Simulation summary

compound, space group, case, method, remark, result
RuAl(110) + 4.0 O/nm² (adsorbed on the bare surface), -, 1.00 nm² surface cell, r2SCAN+rVV10, "from a provisional projection; r2SCAN+rVV10's magnetism here may be an artefact; this coverage is unstable against its neighbours, or a lower structure was missed", mean O-Ru ICOHP (added O bonded to 2 Al and 2 Ru) -1.11 eV; mean O-Ru bond order ICOBI (added O bonded to 2 Al and 2 Ru) 0.20; mean O-Al ICOHP (added O bonded to 2 Al and 2 Ru) -6.08 eV; mean O-Al bond order ICOBI (added O bonded to 2 Al and 2 Ru) 0.60
clean molybdenum (110) surface, -, "reaction Ru(EtCp)2 → C14H17Ru* + H* (by C-H scission; Ru(EtCp)2 = bis(ethylcyclopentadienyl)ruthenium), 1.12 nm² supercell", rev-vdW-DF2//r2SCAN+rVV10, r2SCAN+rVV10 missed its lab check on barriers; crowded by its periodic images, saddle-point energy relative to the isolated reactants -2.70 eV
Ti5Si3, P63/mcm, "Au solute, rich limits from the elemental reference phases or the onset of spontaneous vacancy formation, neglecting secondary compound phases", r2SCAN, not checked against measurements, "activation energy for interstitial diffusion at equilibrium under Ti-rich conditions, referenced to the most stable site 2.43 eV; activation energy for interstitial diffusion at equilibrium under Si-rich conditions, referenced to the most stable site 1.70 eV"
"amorphous mixed oxide of indium, gallium and zinc in the atomic proportions 3:1:2", -, "O atom (neighbours Ga at 1.80 Å (which has 3 O), Zn at 1.98 Å (4 O), In at 2.12 Å (5 O); 2.98 Å from the defect) at an O vacancy (charge +1; the missing O was bonded to 1 In, 1 Ga and 2 Zn; nearest metals Ga at 2.0 Å, Zn at 2.1 Å, Zn at 2.3 Å, In at 2.6 Å and Ga at 3.3 Å)", HSE06 on r2SCAN geometries, a learned potential made the glass; this form is never the stable one in HSE06, integrated s spin density within the atom's PAW sphere 0.007 electrons; spin-up minus spin-down p occupancy of the atom's PAW sphere 0.079 electrons
β-Si3N4, -, "Sb_Si defect, q = +1, defect density 1×10²⁰ cm⁻³, without phonon-carrier scattering, orientational average", HSE06 (partly with r2SCAN force constants) + T-matrix and Boltzmann transport, the same calculation in r2SCAN missed its lab check on dopants that give free carriers; the defect's scattering is probably a little low; may not be converged in the phonon mesh; this method makes the pure crystal's conductivity far too high, lattice thermal conductivity κL at room temperature including only the force-constant perturbation of the defect 136 W/(m K)
TS for inward diffusion of N at Si-terminated IrSi(011), -, "axes b < a < c, 1.3 N atoms/nm², between its most stable site up to 2.15 Å deep and that 2.15 to 4.3 Å deep", rev-vdW-DF2, "a whole plane shifted sideways, so it may depend on the slab's size", maximum relaxation distance of any host atom 0.87 Å; strain energy in the host matrix 2.13 eV
"amorphous mixed oxide of indium, gallium and zinc in the atomic proportions 3:2:1", -, "O atom (bonded to 1 In and 2 Ga; 3.50 Å from the defect) at interstitial H (charge -1; as H on metal; nearest metals Zn at 1.8 Å, In at 1.9 Å, Ga at 2.9 Å, Zn at 3.1 Å and In at 3.1 Å)", HSE06 on r2SCAN geometries, such values missed their lab check; a learned potential made the glass; usually not the lowest form at this charge, C_Q(¹⁷O) -3.74 MHz
bare W(110), -, "C atom (in C6H15O3Si; bonded to 3 H and C; one of 3 alike) of reacted Si(OEt)4 (split into C6H15O3Si (on W) and C2H5O (on W)), coverage 0.88 per nm²", r2SCAN ΔSCF on r2SCAN+rVV10 geometries, "its lab check passed, but had no case like this; other products may be lower", C 1s core-electron binding energy (CEBE) from EF on a scale anchored to one measured line 284.91 eV
single hydrogen atom adsorbed on the clean α-Al2O3(1-102) surface, -, coverage of 0.82 × 10¹⁴ cm⁻², ωB97M-V//r2SCAN+rVV10, not checked against measurements, E_ads (negative for stable adsorption) -0.53 eV; E_ads (vs. ½ H2) 1.82 eV
2H-AlN, -, "Y_Al defect, direction-averaged, at a neutral defect density of 1e20 cm^-3", r2SCAN + T-matrix and Boltzmann transport, this method missed its lab check, κ_lat at room temperature with the defects modeled as pure mass disorder 165 W/(m K); lattice thermal conductivity κL at room temperature including only the force-constant perturbation of the defect 181 W/(m K)
"dissociative attachment of a free electron to CoOF (gas phase, products CoF⁻ and O)", -, -, r2SCAN-D4//ωB97X-D3(BJ), not checked against measurements, thermochemical threshold at 0 K 3.48 eV
"Si(100)-(2×1), with one Cl on each dimer atom", -, "etch step (*Si)2(*SiCl)Si• + F2(g) → (*Si)2(*SiCl)SiF + F(g) (the dangling bond taking F from F2), 1.18 nm² cell", RPBE//r2SCAN+rVV10, not checked against measurements; its electronic state is in doubt; other bonds change too, "ΔE_rxn (separated reactants → adsorbed products, before desorption) -6.70 eV; product desorption energy 3.14 eV"
amorphous In-Ga-Zn oxide (In:Ga:Zn = 1:3:6), -, "In atom (with a share of the trapped electrons; neighbours O at 2.16, 2.18, 2.24 and 2.43 Å; nearest metal Zn at 2.60 Å; 5.08 Å from the defect) at interstitial H (charge -1; as a hydroxyl; nearest metals Zn at 2.4 Å, Ga at 2.4 Å, Zn at 2.6 Å, Ga at 2.9 Å and Zn at 3.2 Å)", r2SCAN, "a learned potential made the glass; it may ionize in a larger cell; metals trap two of the electrons, and in HSE06 such forms are almost never as stable as charge +1", number of s electrons gained within the atom's sphere on introducing the defect 0.19
amorphous gallium zinc oxide with an atomic Ga:Zn ratio of 1:1, -, "O vacancy (charge +1; the missing O was bonded to 3 Ga; nearest metals Ga at 1.8 Å, Ga at 2.0 Å, Ga at 2.1 Å, Zn at 3.3 Å and Zn at 3.6 Å)", r2SCAN, not checked against measurements; a learned potential made the glass; this form is never the stable one in HSE06, "standard deviation of the full EPR spectrum due to In, Ga and H hyperfine splittings 84.1 mT; second-moment width √M2 of the full In, Ga and H ESR hyperfine envelope omitting the nucleus with the largest share of M2 9.5 mT; effective fraction of the ~160-atom cell over which the spin is delocalised (participation ratio) 0.039"
oxygen vacancy close to the interface between amorphous Al2O3 and (-201) β-Ga2O3, -, "3.3 Å into the β-Ga2O3 from interface 1, total charge +1, reaction: H in the O vacancy → the vacancy + H on a nearby anion", r2SCAN, one path at one site in one model; not checked against measurements, ETS − EIS 2.43 eV
"EtCOOH adsorbed on TiN(111), with a full layer of O in the places of the next N, and H on one O in three", -, "coverage 1.08 per nm², intact", rev-vdW-DF2, not checked against measurements; an idealized termination, E_ads (negative for stable adsorption) -0.96 eV